Task: estimate the PBE0-D3(BJ)//ωB97X-D3(BJ) result for the gas-phase dissociation NtBu → tBu + N (parent molecule: tert-butylnitrene) (remark: not checked against measurements).
Answer: energy required to break the bond at T = 0 K 3.10 eV

Task: estimate the r2SCAN-D4//ωB97X-D3(BJ) result for the reaction CHF2(g) → CF2(g) + H(g) (remark: not checked against measurements).
Answer: energy required to break the bond at T = 0 K 2.96 eV

Task: estimate the PBE0-D3(BJ)//ωB97X-D3(BJ) result for the reaction SiH2(OH2)(g) → SiH(OH2)(g) + H(g) (remark: not checked against measurements).
Answer: energy required to break the bond at T = 0 K 3.13 eV

Q: What does PBE0-D3(BJ)//ωB97X-D3(BJ) give for the gas-phase dissociation BCl2Br → BCl2 + Br (remark: not checked against measurements)?
A: The energy required to break the bond at T = 0 K is 4.23 eV.

Task: estimate the B2GP-PLYP-D3(BJ)//ωB97X-D3(BJ) result for the gas-phase dissociation MoO2ClI → MoOClI + O (remark: not checked against measurements).
Answer: energy required to break the bond at T = 0 K 6.41 eV

Task: estimate the r2SCAN-D4//ωB97X-D3(BJ) result for the reaction CoI3(g) → CoI2(g) + I(g) (remark: not checked against measurements).
Answer: energy required to break the bond at T = 0 K 1.58 eV

Q: What does ωB97M-V//ωB97X-D3(BJ) give for the reaction WBr3(g) → WBr2(g) + Br(g) (remark: not checked against measurements)?
A: The energy required to break the bond at T = 0 K is 3.72 eV.

Q: What does CCSD(T)//ωB97X-D3(BJ) give for the reaction CCl2I2(g) → CClI2(g) + Cl(g) (remark: not checked against measurements)?
A: The energy required to break the bond at T = 0 K is 2.81 eV.

Task: estimate the B2GP-PLYP-D3(BJ)//ωB97X-D3(BJ) result for the gas-phase dissociation SiMe(OEt)2 → Si(OEt)2 + CH3 (remark: not checked against measurements).
Answer: energy required to break the bond at T = 0 K 1.68 eV

Q: What does B2GP-PLYP-D3(BJ)//ωB97X-D3(BJ) give for the gas-phase dissociation BF3(NHMe2) → BF3 + HNMe2 (remark: not checked against measurements)?
A: The energy required to break the bond at T = 0 K is 1.17 eV.

Task: estimate the r2SCAN-D4//ωB97X-D3(BJ) result for the gas-phase dissociation Sb(iPr)Cl2 → Sb(iPr)Cl + Cl (remark: not checked against measurements).
Answer: energy required to break the bond at T = 0 K 3.48 eV

Q: What does ωB97M-V//ωB97X-D3(BJ) give for the gas-phase dissociation GeMe3 → GeMe2 + CH3 (remark: not checked against measurements; a structure keeps a stray imaginary mode)?
A: The energy required to break the bond at T = 0 K is 2.01 eV.

Q: What does r2SCAN-D4//ωB97X-D3(BJ) give for the reaction SiClI3(g) → SiI3(g) + Cl(g) (remark: not checked against measurements)?
A: The energy required to break the bond at T = 0 K is 4.14 eV.

Q: What does B2GP-PLYP-D3(BJ)//ωB97X-D3(BJ) give for the gas-phase dissociation GeH(OMe) → Ge(OMe) + H (remark: not checked against measurements)?
A: The energy required to break the bond at T = 0 K is 2.83 eV.

Q: What does CCSD(T)//ωB97X-D3(BJ) give for the gas-phase dissociation AlH(SH) → Al(SH) + H (remark: not checked against measurements)?
A: The energy required to break the bond at T = 0 K is 1.75 eV.

Task: estimate the PBE0-D3(BJ)//ωB97X-D3(BJ) result for the reaction CHBrI(g) → CHI(g) + Br(g) (remark: not checked against measurements; a ground state's spin is unsure).
Answer: energy required to break the bond at T = 0 K 3.33 eV

Task: estimate the r2SCAN-D4//ωB97X-D3(BJ) result for the gas-phase dissociation 2-C5F8 → CF3CCCF2CF2 + F (parent molecule: octafluoro-2-pentyne) (remark: not checked against measurements).
Answer: energy required to break the bond at T = 0 K 5.17 eV

Q: What does B2GP-PLYP-D3(BJ)//ωB97X-D3(BJ) give for the gas-phase dissociation Zn(OH)(Me-amd) → Zn(OH) + Me-amd (Me-amd: N,N'-dimethylacetamidinato) (remark: not checked against measurements)?
A: The energy required to break the bond at T = 0 K is 3.75 eV.

Task: estimate the B2GP-PLYP-D3(BJ)//ωB97X-D3(BJ) result for vapor-phase TiCl2(OH) splitting into neutral TiCl2 and OH fragments (remark: not checked against measurements).
Answer: energy required to break the bond at T = 0 K 4.95 eV

Task: estimate the PBE0-D3(BJ)//ωB97X-D3(BJ) result for the reaction AsO2Cl(g) → AsOCl(g) + O(g) (remark: not checked against measurements).
Answer: energy required to break the bond at T = 0 K 2.75 eV

Task: estimate the B2GP-PLYP-D3(BJ)//ωB97X-D3(BJ) result for the gas-phase dissociation PCl2 → PCl + Cl (remark: not checked against measurements).
Answer: energy required to break the bond at T = 0 K 3.24 eV

Q: What does ωB97M-V//ωB97X-D3(BJ) give for the gas-phase dissociation As(SiMe3)Cl2 → AsCl2 + SiMe3 (remark: not checked against measurements)?
A: The energy required to break the bond at T = 0 K is 2.80 eV.

Q: What does PBE0-D3(BJ)//ωB97X-D3(BJ) give for the fragmentation of LiI into lithium and iodine atoms in the vapor phase (remark: not checked against measurements)?
A: The energy required to break the bond at T = 0 K is 3.40 eV.

Q: What does B2GP-PLYP-D3(BJ)//ωB97X-D3(BJ) give for the gas-phase dissociation W(vinyl)F5 → W(vinyl)F4 + F (remark: not checked against measurements)?
A: The energy required to break the bond at T = 0 K is 4.17 eV.

Q: What does ωB97M-V//ωB97X-D3(BJ) give for the reaction SiHClBr2(g) → SiHClBr(g) + Br(g) (remark: not checked against measurements)?
A: The energy required to break the bond at T = 0 K is 3.91 eV.

Task: estimate the PBE0-D3(BJ)//ωB97X-D3(BJ) result for the gas-phase dissociation Ru(CO)3(tBu-dad) → Ru(CO)2(tBu-dad) + CO (tBu-dad: 1,4-di-tert-butyl-1,4-diazabutadiene) (remark: not checked against measurements; a ground state's spin is unsure).
Answer: energy required to break the bond at T = 0 K 1.57 eV

Task: estimate the r2SCAN-D4//ωB97X-D3(BJ) result for the reaction SF2Cl(g) → SF2(g) + Cl(g) (remark: not checked against measurements).
Answer: energy required to break the bond at T = 0 K 1.58 eV

Task: estimate the ωB97M-V//ωB97X-D3(BJ) result for the gas-phase dissociation Al(CH2SiMe3)Cl2 → AlCl2 + CH2SiMe3 (remark: not checked against measurements).
Answer: energy required to break the bond at T = 0 K 3.76 eV

Task: estimate the ωB97M-V//ωB97X-D3(BJ) result for the gas-phase dissociation SnCl2(NEtMe) → SnCl2 + NEtMe (remark: not checked against measurements).
Answer: energy required to break the bond at T = 0 K 1.03 eV

Q: What does PBE0-D3(BJ)//ωB97X-D3(BJ) give for the gas-phase dissociation GeEtCl → GeEt + Cl (remark: not checked against measurements)?
A: The energy required to break the bond at T = 0 K is 4.16 eV.

Task: estimate the B2GP-PLYP-D3(BJ)//ωB97X-D3(BJ) result for vapor-phase Sn(GeH3)Cl3 splitting into neutral SnCl3 and GeH3 fragments (remark: not checked against measurements).
Answer: energy required to break the bond at T = 0 K 2.74 eV

Q: What does r2SCAN-D4//ωB97X-D3(BJ) give for the gas-phase dissociation PCl2(OEt) → PCl2 + OEt (remark: not checked against measurements; a structure keeps a stray imaginary mode)?
A: The energy required to break the bond at T = 0 K is 3.45 eV.